Computed values

According to RPBE//rev-vdW-DF2, the reaction Co(CH3CH(CH2)NC(CH3)NCH(CH3)CH3)(iPr-amd)* → Co(iPr-amd)* + CH3CH(CH2)NC(CH3)NCH(CH3)CH3* on Co(0001) (iPr-amd: N,N'-diisopropylacetamidinate) (remark: the barrier may be far too high, as the path may not begin at the reactant's lowest pose; no saddle was found on the path) has an energy of the highest point on the proposed path relative to the adsorbed reactant of 1.14 eV.

According to optB88-vdW//rev-vdW-DF2, the dissociation of adsorbed AlCl3 into adsorbed AlCl2 and Cl on Ru(0001) (remark: the same calculation in rev-vdW-DF2 missed its lab check; it probably has a faster way to split; no saddle, as the path falls straight to the products; the top lies below the separated reactants or products) has an energy of the highest point on the proposed path relative to the adsorbed reactant of -0.04 eV and an apparent activation energy along the proposed path, relative to the reactant in the gas phase of -2.34 eV.

According to RPBE//rev-vdW-DF2, Al(CH3)Cl2(a) → AlCl2(a) + CH3(a) on the tungsten (110) surface (remark: no saddle, as the path falls straight to the products) has an energy of the highest point on the proposed path relative to the adsorbed reactant of 0.43 eV and an apparent activation energy along the proposed path, relative to the reactant in the gas phase of -0.91 eV.

According to RPBE//rev-vdW-DF2, the reaction Al(CH2CHCH2)(C2H5)* → Al(C2H5)* + CH2CHCH2* on Al/Ni-terminated NiAl(110) (remark: no saddle was found on the path) has an energy of the highest point on the proposed path relative to the adsorbed reactant of 0.45 eV.

At the rev-vdW-DF2 level, the dissociation of adsorbed SiH3Cl into adsorbed SiH2Cl and H on Mo(110) (remark: this method missed its lab check; it probably has a faster way to split; no saddle, as the path falls straight to the products) shows an energy of the highest point on the proposed path relative to the adsorbed reactant of 0.05 eV and an apparent activation energy along the proposed path, relative to the reactant in the gas phase of -2.47 eV.

According to rev-vdW-DF2, the reaction Ir(cyclo[C(CHCH3)CHCHCHCH])(cod)* → Ir(cod)* + cyclo[C(CHCH3)CHCHCHCH]* on Si-terminated IrSi(011) (axes b < a < c) (cod: 1,5-cyclooctadiene) (remark: this method missed its lab check; no saddle was found on the path) has an energy of the highest point on the proposed path relative to the adsorbed reactant of 0.30 eV.

According to optB88-vdW//rev-vdW-DF2, the reaction Co(CH2CHCH2)* → Co* + CH2CHCH2* on Co/Si-terminated CoSi(100) precovered with 8.5 SiCl per nm² (1.17 nm² cell) (remark: the same calculation in rev-vdW-DF2 missed its lab check on clean surfaces' barriers; the search may have missed a lower arrangement of the layer; a lower path may have been missed; no saddle, and the path may rise further) has an energy of the highest point on the proposed path relative to the adsorbed reactant of 0.43 eV.

According to r²SCAN+rVV10//rev-vdW-DF2, SiHI2_ads → SiHI_ads + I_ads on silicon-terminated NbSi2(10-12) (remark: the same calculation in rev-vdW-DF2 missed its lab check; no saddle, as the path falls straight to the products; the top lies below the separated reactants or products) has an energy of the highest point on the proposed path relative to the adsorbed reactant of -0.04 eV.

According to r²SCAN+rVV10//rev-vdW-DF2, the elementary step Al(CH3)3* → Al(CH3)2* + CH3* over the Al/Co termination of CoAl(110) after deposition of 14.3 Al atoms per nm² (0.91 nm² cell) (remark: the same calculation in rev-vdW-DF2 missed its lab check on clean surfaces' barriers; an adsorbed state may be short-lived; it may split as it lands; no saddle, as the path falls straight to the products; the slab's lower magnetic state isn't used; DFT didn't follow the whole path; the top lies below the separated reactants or products) has an energy of the highest point on the proposed path relative to the adsorbed reactant of -0.01 eV.

According to r²SCAN+rVV10//rev-vdW-DF2, the reaction Hf(CH3NCH2)(N(CH3)2)3* → Hf(N(CH3)2)3* + CH3NCH2* on Hf/N-terminated HfN(100) (remark: the same calculation in rev-vdW-DF2 missed its lab check; the program warned about an electronic state; no saddle, as the path falls straight to the products) has an energy of the highest point on the proposed path relative to the adsorbed reactant of 1.31 eV.

According to optB88-vdW//rev-vdW-DF2, the dissociation of adsorbed Al(CH3CH(CH2)CH3)Cl into adsorbed AlCl and CH3CH(CH2)CH3 on Al-terminated Al3Ta(110) (remark: the same calculation in rev-vdW-DF2 missed its lab check; no saddle, and the path may rise further; the top lies below the separated reactants or products) has an energy of the highest point on the proposed path relative to the adsorbed reactant of 0.62 eV.

According to r²SCAN+rVV10//rev-vdW-DF2, AlH(CH3)2Cl_ads → Al(CH3)2Cl_ads + H_ads on aluminum-terminated Al3Ti(110) (remark: the same calculation in rev-vdW-DF2 missed its lab check; no saddle was found on the path; the top lies below the separated reactants or products) has an energy of the highest point on the proposed path relative to the adsorbed reactant of 0.06 eV.